crystal; symmetry; case; method; remark; isotropic hyperfine coupling A_iso of the ⁷³Ge nucleus [MHz]; ⁷³Ge anisotropic hf coupling A_aniso (A∥ = A_iso + 2A_aniso) [MHz]
alpha-quartz GeO2; P3121; Al on Ge's site next to F on O's site, charge +1, spin 1/2, about C1 symmetry, nucleus: Ge with 4 O at 1.72 to 1.84 Å, 1.84 Å from the atom with the most spin; hybrid DFT (HSE06); "HSE06, which gave the structure, may spread the hole too far; the isotropic part lacks core polarization"; 11.7; 0.36
diamond-cubic germanium; -; point defect Cu(Ge), at the measured lattice, charge 0, spin 1/2, about Cs symmetry, nucleus: Ge with 4 Ge at 2.45 to 2.48 Å, 3.95 Å from the atom with the most spin, mean of 2 alike; hybrid DFT (HSE06); "probably depends on the cell's size; sensitive to the k-mesh; the isotropic part lacks core polarization"; -3.04; -1.12
zincblende Si₀.₅Ge₀.₅; -; point defect Y(Si), an ordered alloy, charge 0, spin 1/2, about Cs symmetry, nucleus: Ge with 3 Si at 2.37 to 2.39 Å and 1 Y at 2.82 Å, part of the defect and with the most spin; hybrid DFT (HSE06); "sensitive to the k-mesh; rough, as it's sensitive to the k-mesh; the isotropic part lacks core polarization"; -118; -19.9
diamond (carbon); -; Ge(C)–Mg(C), charge +1, spin 1/2, about Cs symmetry, nucleus: Ge with 4 C at 1.85 to 2.35 Å and 1 Mg at 2.25 Å, part of the defect, 2.45 Å from the atom with the most spin; r²SCAN on HSE06 geometries; the isotropic part lacks core polarization; 18.1; 1.11
monoclinic ZrO2; P21/c; Ge on Zr's site next to Y on Zr's site, charge 0, spin 1/2, about C1 symmetry, nucleus: Ge with 6 O at 1.86 to 2.02 Å, part of the defect, 2.87 Å from the atom with the most spin; DD-PBE0 on HSE06 geometries; "a lower, rearranged state exists; the isotropic part lacks core polarization"; 4.95; 0.18
wurtzite AlN; P63mc; Ge on Al's site next to Si on Al's site, charge -1, spin 1/2, about Cs symmetry, nucleus: Ge with 2 N at 2.03 Å, part of the defect and with the most spin; hybrid DFT (HSE06); "this charge is never the stable one; the isotropic part lacks core polarization"; 33.6; -27.9
hexagonal lanthana; P-3m1, no. 164; Al(La)–Ge(La), charge 0, spin 1/2, about C1 symmetry, nucleus: Ge with 3 O at 1.80 to 1.83 Å, part of the defect and with the most spin; PBEsol on HSE06 geometries; "this charge is never the stable one; the isotropic part lacks core polarization"; -524; -16.1